DFT results

reaction CoCp(CO)2* → CoCp(CO)* + CO* on Si-terminated CoSi2(111) by RPBE//rev-vdW-DF2 (remark: this method puts whole depositions too far uphill) → reaction energy relative to isolated adsorbed species, without coadsorbate interactions -0.90 eV
reaction SiN(CH3)2* + H* → HN(CH3)2* + Si* on Si-terminated TiSi(210) (axes b < c < a) by RPBE//rev-vdW-DF2 (remark: not checked against measurements) → reaction energy relative to isolated adsorbed species, without coadsorbate interactions -0.28 eV
H-covered Si(001)-2×1, strained by −3.0% in its plane, reaction H(g) + H* → H2(g) (abstraction by a radical) at a surface Si atom, 2.22 nm² cell by rev-vdW-DF2//r2SCAN+rVV10 (remark: not checked against measurements) → energy of reaction between isolated reactants and isolated products -1.26 eV, pre-desorption reaction energy, from separated reactants to adsorbed products -1.31 eV, desorption energy of the gas-phase product 0.05 eV
elementary step CH2NH2* + * → CH2* + NH2* on Mo(321) by RPBE//rev-vdW-DF2 (remark: not checked against measurements) → reaction energy relative to isolated adsorbed species, without coadsorbate interactions -1.03 eV
C2H2* → CHC* + H* on the Al-terminated θ-CuAl2(001) surface by r2SCAN+rVV10//rev-vdW-DF2 (remark: not checked against measurements; the surface itself rearranges) → reaction energy relative to isolated adsorbed species, without coadsorbate interactions 1.12 eV
reaction ScCp2Cl* + H* → ScCpCl* + CpH* on Sc/Si-terminated ScSi(010) (axes c < a < b) by r2SCAN+rVV10//rev-vdW-DF2 (remark: this method puts whole depositions too far uphill; the program warned about an electronic state) → reaction energy relative to isolated adsorbed species, without coadsorbate interactions 1.01 eV
decomposition of chemisorbed or physisorbed CH3CHNCH3 to surface-bound CH3CNCH3 and H on Al/Ir-terminated IrAl(110) by rev-vdW-DF2 (remark: not checked against measurements) → reaction energy relative to isolated adsorbed species, without coadsorbate interactions -0.56 eV
the reaction (CH3)3CNH* → (CH3)3CN* + H* on Si-terminated TaSi2(10-12) by r2SCAN+rVV10//rev-vdW-DF2 (remark: not checked against measurements) → reaction energy relative to isolated adsorbed species, without coadsorbate interactions 0.09 eV
CH3O* → HCHO* + H* on the Ni/Si-terminated NiSi(010) surface (lattice parameters b < a < c) by r2SCAN+rVV10//rev-vdW-DF2 (remark: not checked against measurements) → reaction energy relative to isolated adsorbed species, without coadsorbate interactions -0.51 eV
Ni(CH2CHCH2)2(ads) → Ni(CH2CHCH2)(CH2CCH2)(ads) + H(ads) on Ni-terminated δ-Ni2Si(100) (axes b < a < c) by RPBE//rev-vdW-DF2 (remark: this method puts whole depositions too far uphill) → reaction energy relative to isolated adsorbed species, without coadsorbate interactions 0.19 eV
CH2CC(a) → CHCC(a) + H(a) on the Si-terminated (111) face of NiSi2 by RPBE//rev-vdW-DF2 (remark: not checked against measurements) → reaction energy relative to isolated adsorbed species, without coadsorbate interactions 0.58 eV
reaction Ir(acac)* + O* → Ir* + CH3C(O)2CHC(CH3)O* on Ir(111), acac: acetylacetonate by r2SCAN+rVV10//rev-vdW-DF2 (remark: this method puts whole depositions too far uphill) → reaction energy relative to isolated adsorbed species, without coadsorbate interactions 0.72 eV
the reaction COOH* → CO* + OH* on Si-terminated IrSi(011) (axes b < a < c) by rev-vdW-DF2 (remark: not checked against measurements) → reaction energy relative to isolated adsorbed species, without coadsorbate interactions -0.77 eV
reaction OH* → H* + O* on Si-terminated tetragonal MoSi2(112) precovered with 14.5 O per nm², 1.24 nm² cell by RPBE//rev-vdW-DF2 (remark: not checked against measurements; the surface itself rearranges; the layer rearranges into a lower form than its reference; the layer has a lower arrangement that the search missed; may include a further rebuilding of the surface) → reaction energy relative to isolated adsorbed species, without coadsorbate interactions -0.29 eV
reaction W((CH3)3CN)2(N(CH3)2)* → W((CH3)3CN)2* + N(CH3)2* on W(110) by rev-vdW-DF2 (remark: this method puts whole depositions too far uphill) → reaction energy relative to isolated adsorbed species, without coadsorbate interactions -0.44 eV
reaction Al(CH3CH(CH2)CH3)(Cp)* → Al(Cp)* + CH3CH(CH2)CH3* on Al-terminated Al3Ta(110) by optB88-vdW//rev-vdW-DF2 (remark: this method puts whole depositions too far uphill) → reaction energy relative to isolated adsorbed species, without coadsorbate interactions 0.15 eV
amorphous Si3N4 with 4.3 NH2 and 4.3 NH per 100 Å² of surface, reaction N-H* + Ru(EtCp)(dmpd) → N-Ru(dmpd)* + EtCpH (Ru(EtCp)(dmpd) = (2,4-dimethylpentadienyl)(ethylcyclopentadienyl)ruthenium) at a full inhibitor layer of acetic acid (bound by AcOH + NH2* → C2H3O2* + NH3; 4.3 per nm²), less one molecule per cell,, 1.16 nm² cell by r2SCAN+rVV10 (remark: not checked against measurements; its edge-sharing tetrahedra may be unusually reactive; one patch of a glass that a learned potential made; the slab has a lower form) → ΔE, separated reactants → separated products 1.74 eV
hydroxylated monoclinic HfO2(-111), with 2.3 terminal OH and 2.3 bridging OH per nm², reaction O-Hf(C5H5)(NMe2)2* + O → O-Hf(C5H5)(NMe2)(NMeCH2)* + OH (hydrogen abstraction by a radical; following O-H* + HfCp(NMe2)3 → O-Hf(C5H5)(NMe2)2* + HNMe2; the grafted Hf is bonded to two O of the surface), 1.31 nm² cell by r2SCAN+rVV10 (remark: not checked against measurements) → energy of reaction between isolated reactants and isolated products -0.95 eV
elementary step CHCHCHCHCH* + * → CHCHCH* + C2H2* on Cu(111) by optB88-vdW//rev-vdW-DF2 (remark: not checked against measurements) → reaction energy relative to isolated adsorbed species, without coadsorbate interactions 0.86 eV
bare Ru(0001), reaction Hf(NO3)4 → HfN4O12* (with its ring open) at a full inhibitor layer of (dimethylamino)trimethylsilane (bound by SiMe3(NMe2) → SiC5H14N* + ½ H2; 1.9 per nm²), less one molecule per cell,, 1.57 nm² cell by r2SCAN+rVV10 (remark: not checked against measurements; other bonds change too) → energy of the adsorbed products relative to the separated reactants -10.03 eV
cyclo[CCCCHCHCH]_ad → CCHCHCHCC_ad on the (211) surface of Rh by RPBE//rev-vdW-DF2 (remark: not checked against measurements) → reaction energy relative to isolated adsorbed species, without coadsorbate interactions -0.25 eV
Al(CH3)F(a) → Al(CH3)(a) + F(a) on the Al-terminated (100) face of RuAl by rev-vdW-DF2 (remark: this method puts whole depositions too far uphill) → reaction energy relative to isolated adsorbed species, without coadsorbate interactions 0.66 eV
cleavage of SiHCH3* into CH3* and SiH* on MnP-type RhSi(011) terminated by Si (axis convention b < a < c) by RPBE//rev-vdW-DF2 (remark: not checked against measurements) → reaction energy relative to isolated adsorbed species, without coadsorbate interactions -0.12 eV
*SiH3SiHSiH3 → *SiH3SiH + *SiH3 on the Si-terminated (10-12) facet of NbSi2 by RPBE//rev-vdW-DF2 (remark: not checked against measurements) → reaction energy relative to isolated adsorbed species, without coadsorbate interactions -0.36 eV